Calculated properties

Task: estimate the r2SCAN+rVV10 result for the etch step (*Ge)SiBr3 + HF(g) → *GeH + SiBr3F(g) (HF breaking the last Si-Ge back bond) on (111)-oriented germanium in which every top surface atom carries one H atom (periodic slab with a lateral area of 1.25 nm²).
Answer: difference in outward supercell dipole between the transition state and the starting surface (TS minus surface) -0.20 e Å, Hirshfeld charge of the reacting Ge in the TS 0.01 e, Hirshfeld charge of the reacting Si in the TS 0.27 e, Hirshfeld charge of the reacting F in the TS -0.13 e, Hirshfeld charge of the reacting H in the TS 0.03 e and shift in the out-of-plane dipole per cell relative to the pre-step surface (positive toward vacuum, after reaction and loss of any volatile product) 0.18 e Å

Q: What does r2SCAN+rVV10 give for the etch step PF3(g) → F (on 1 In) + PF2 (on 1 As) (PF3 breaking its P-F bond) on adsorbate-free InAs(110) (periodic slab with a lateral area of 1.57 nm²)?
A: The outward dipole moment of the cell with the products adsorbed, relative to the unreacted surface is -0.15 e Å.

Task: estimate the r2SCAN+rVV10 result for the etch step (*N)2(*NH)SiH + HF(g) + NH3(g) → (*N)(*NH)SiHF + *NH + NH3(g) (HF breaking the Si-N back bond (to *N), with NH3 as the proton's relay) on β-Si$_3$N$_4$(0001) with 6.0 Si-H and 6.0 NH per nm² (periodic slab with a lateral area of 1.50 nm²).
Answer: shift in the out-of-plane dipole per cell relative to the pre-step surface (positive toward vacuum, after reaction and loss of any volatile product) -0.03 e Å

Q: What does r2SCAN+rVV10 give for a neutral As atom on N's site in clean AlN(11-20) (1.07 nm² cell)?
A: The change in the cell's outward dipole (with As in the top atomic layer, from the slab with As in the fifth atomic layer) is -0.16 e Å, the change in the cell's outward dipole (with As in the second atomic layer, from the slab with As in the fifth atomic layer) is 0.03 e Å, the change in the cell's outward dipole (with As in the third atomic layer, from the slab with As in the fifth atomic layer) is -0.06 e Å and the change in the cell's outward dipole (with As in the fourth atomic layer, from the slab with As in the fifth atomic layer) is 0.01 e Å.

Task: estimate the r2SCAN+rVV10 result for the reaction O-H* + SiCl4 → O-SiCl3* + HCl (first ligand exchange) on hydroxylated wurtzite ZnO(0001), with 5.6 bridging OH per nm² (1.08 nm² cell) (remark: the polar slab has an unscreened field; the saddle covers only part of the step).
Answer: transition-state shift in the cell's outward dipole with respect to the surface before the reaction step -1.08 e Å

Q: What does r2SCAN+rVV10 give for the etch step (*NH)(*O)Si(OH)2 + H2O(g) → (*NH)Si(OH)3 + *OH (H2O breaking the Si-O back bond; once the site has reacted with 1 H2O) on amorphous Si$_2$N$_2$O with 1.7 × 10¹⁴ NH$_2$/cm², 3.4 × 10¹⁴ OH/cm² and 3.4 × 10¹⁴ NH/cm² (Si center with bond distances of 1.62, 1.63 and 1.66 Å to O and 1.71 Å to N before reaction, 1.66 Å bond cleaved, 1.18 nm² simulation cell) (remark: its edge-sharing tetrahedra may be unusually reactive; one patch of a glass that a learned potential made; one site of one small amorphous model; the surface is metastable, as it has a lower form)?
A: The outward dipole moment of the cell with the products adsorbed, relative to the unreacted surface is 0.01 e Å.

Task: estimate the r2SCAN+rVV10 result for the etch step (*Si)(*SiH)2Si(OH) + H2O(g) + NH3(g) → (*SiH)2Si(OH)2 + *SiH + NH3(g) (H2O breaking the Si-Si back bond, with NH3 as the proton's relay) on (110)-oriented silicon in which every top surface atom carries one H atom (periodic slab with a lateral area of 1.25 nm²).
Answer: shift in the out-of-plane dipole per cell relative to the pre-step surface (positive toward vacuum, after reaction and loss of any volatile product) 0.14 e Å

Q: What does r2SCAN+rVV10 give for the etch step Cl2(g) → Cl (held as an anion, near the surface but with no covalent bond to it) + Cl (on 1 Se) (Cl2 breaking its Cl-Cl bond) on monolayer WSe2 (1.51 nm² cell)?
A: The difference in outward supercell dipole between the transition state and the starting surface (TS minus surface) is -0.88 e Å and the outward dipole moment of the cell with the products adsorbed, relative to the unreacted surface is -0.79 e Å.

Task: estimate the r2SCAN+rVV10 result for the etch step *Ga + *OH + HF(g) + HF(g) → *Ga-F + HF(g) + H2O(g) (HF turning OH into H2O, with a second HF as the proton's relay) on hydroxyl-covered β-phase Ga$_2$O$_3$(010), terminal OH 5.8 nm⁻², bridging OH 5.8 nm⁻² (periodic slab with a lateral area of 1.37 nm²) (remark: the saddle covers only a later part of the step).
Answer: difference in outward supercell dipole between the transition state and the starting surface (TS minus surface) -0.20 e Å

Task: estimate the r2SCAN+rVV10 result for the reaction O-H* + Ge(OEt)4 → O-Ge(OEt)3* + EtOH (first ligand exchange) on hydroxylated α-Al2O3(0001), with 15.3 bridging OH per nm² (1.37 nm² cell).
Answer: shift in the cell's dipole toward the vacuum after the step and purge of any gaseous product, referenced to the pre-step surface 0.17 e Å

Q: What does r2SCAN+rVV10 give for the etch step *Al + *OH + HI(g) → *Al-I + H2O(g) (HI turning OH into H2O) on (0001)-oriented AlN whose top aluminum layer is 75% OH-capped and 25% H$_2$O-capped (periodic slab with a lateral area of 1.00 nm²) (remark: other bonds change too; the polar slab has an unscreened field; the surface is metastable, as it has a lower form)?
A: The shift in the out-of-plane dipole per cell relative to the pre-step surface (positive toward vacuum, after reaction and loss of any volatile product) is -0.14 e Å.

Task: estimate the r2SCAN+rVV10 result for the etch step (*Ge)GeCl3 → *GeCl + GeCl2(g) (GeCl2 leaving; once the site has reacted with 2 HCl) on Si0.5Ge0.5(100)-(2×1), with one Cl on each dimer atom (at the Ge that starts bonded to Cl at 2.15, Cl at 2.15, Cl at 2.16 and Ge at 2.49 Å, whose 2.15 Å bond breaks, whose 2.49 Å bond breaks, 1.22 nm² cell) (remark: includes the strain of a crowded layer; one random arrangement of the alloy).
Answer: difference in outward supercell dipole between the transition state and the starting surface (TS minus surface) -0.13 e Å and Hirshfeld charge of the reacting Cl in the TS -0.09 e

Q: What does r2SCAN+rVV10 give for the reaction C2H5* + H* → C2H6(g) (recombinative desorption) at two bonded surface atoms (Ga-C2H5 and P-H) on otherwise adsorbate-free GaP(110) (periodic cell with a 1.25 nm² cross section)?
A: The transition-state shift in the cell's outward dipole with respect to the surface before the reaction step is 0.03 e Å and the shift in the cell's dipole toward the vacuum after the step and purge of any gaseous product, referenced to the pre-step surface is -0.13 e Å.

Q: What does r2SCAN+rVV10 give for the etch step (*C)2Si(OH)2 + H2O(g) + H2O(g) → (*C)Si(OH)3 + *CH + H2O(g) (H2O breaking the Si-C back bond, with a second H2O as the proton's relay; once the site has reacted with 1 H2O) on H/4H-SiC(0001) at a coverage of one H on every surface Si site (periodic slab with a lateral area of 0.98 nm²) (remark: on the hexagonally stacked one of this polytype's two terraces)?
A: The shift in the out-of-plane dipole per cell relative to the pre-step surface (positive toward vacuum, after reaction and loss of any volatile product) is 0.13 e Å.

Task: estimate the r2SCAN+rVV10 result for the etch step (*N)2(*NH)GaBr → the surface without it + GaBr(g) (GaBr leaving; once the site has reacted with 1 HBr) on adsorbate-free GaN(10$\bar{1}$0) (periodic slab with a lateral area of 0.99 nm²).
Answer: shift in the out-of-plane dipole per cell relative to the pre-step surface (positive toward vacuum, after reaction and loss of any volatile product) 0.44 e Å

Task: estimate the r2SCAN+rVV10 result for the reaction H2O(g) → OH* + H* (dissociative adsorption; OH goes to the In atom and H to the P atom) at two top atoms that face each other across a trough (bare In and bare P) on clean InP(110) (1.47 nm² cell).
Answer: transition-state shift in the cell's outward dipole with respect to the surface before the reaction step 0.15 e Å and Δμ$_z$ (outward), adsorbed-product state minus pre-step surface 0.09 e Å

Task: estimate the r2SCAN+rVV10 result for the etch step (*O)3Si(OH) + H2O(g) → (*O)2Si(OH)2 + *OH (H2O breaking the Si-O back bond) on α-cristobalite SiO$_2$(101) with 4.9 NH$_2$ per nm² (periodic slab with a lateral area of 1.63 nm²) (remark: the surface is metastable, as it has a lower form).
Answer: outward dipole moment of the cell with the products adsorbed, relative to the unreacted surface -0.03 e Å

Task: estimate the r2SCAN+rVV10 result for the reaction O-TaCl4* + H2O → O-TaCl3(OH)* + HCl (co-reactant's ligand exchange; following O-H* + TaCl5 → O-TaCl4* + HCl; the grafted Ta is bonded to two O of the surface) on ($\bar{1}$11) surface of monoclinic HfO$_2$, hydroxylated with 2.3 terminal and 2.3 bridging OH per nm² (periodic cell with a 1.31 nm² cross section) (remark: the reference surface relaxed to a lower form; the surface rearranged as it relaxed).
Answer: shift in the cell's dipole toward the vacuum after the step and purge of any gaseous product, referenced to the pre-step surface 0.12 e Å